DFT results

According to PBE, monoclinic CrCsP2Se7 (#5) (under uniaxial strain of +1% in the [100] direction, other dimensions fixed) has a magnetization M of 0.27 μB/atom.

At the MACE-MPA-0 (machine-learned potential) level, monoclinic TiNb3O8 (#10) shows a Voigt–Reuss–Hill shear modulus of 73.89 GPa and a Hill Young's modulus EH of 199.1 GPa.

At the WC level, 6H-carborundum ((0001) biaxial strain, ε = +1.5%) shows a theoretical E_gap of 1.83 eV. Experimentally, unstrained SiC (6H, P63mc) has a band gap of 3.0 eV (298 K).

At the PBE level, trigonal Sc2YLaO6 (#164) ((10-10) in-plane biaxial strain of +3%, no out-of-plane cell relaxation) shows a hole effective mass (harmonic mean over directions) of 1.650 m_e, an energy relative to the unstrained structure of 23.28 meV/atom and a mean in-plane stress σ∥ (positive = tensile) of 8.337 GPa.